DFT results

1. InAl₃La₄O₁₂ (P1̄, no. 2): DFT-PBEsol mean atomic volume 12 A^3/atom
2. PbMg₂Cl₆ (P3̄1m, no. 162), under biaxial strain of -1.5% in the (0001) plane: RS-DDH computed band-gap energy 6.2 eV
3. Ga₂Ag₃Ti₅ (P3m1, no. 156): PET-OMat-S (machine-learned potential) incompressibility 99 GPa
4. monoclinic TaBiBa₂O₆: DFT-PBEsol mean atomic volume 16 A^3/atom
5. ScAuPd4 (F-43m): PBEsol+DMFT computed band-gap energy 0.0 eV
6. Eu₂Cs₂AsSb (P4mm, no. 99): SevenNet-0 (machine-learned potential) (remark: doubtful: it relaxed to a cell whose proportions differ from the given one's by over 8%) mean atomic volume 43 A^3/atom
7. PbSnO3 (R3c): DSH optical transition energy (median) 8.633 eV
8. InCoSrO₆ (P3̄1c, no. 163): PET-OMat-S (machine-learned potential) lowest zone-center optical phonon frequency (negative if imaginary) 60.93 cm-1
9. VSnHfS₆ (P312, no. 149): sX-LDA largest local magnetic moment (spin contribution) 1.995 μ_B
10. PdRuHf₂As₂ (I4̄2d, no. 122): DFT-HSE06 computed minimum vertical band gap 0.935 eV
11. AuIr₃Hf₄ (Pm, no. 6): BEEF-vdW ΔEf -0.8 eV atom⁻¹
12. Pb5GeSe3S3 (P4/mmm): DFT-PBEsol lowest zone-center optical phonon frequency (negative if imaginary) -96.29 cm-1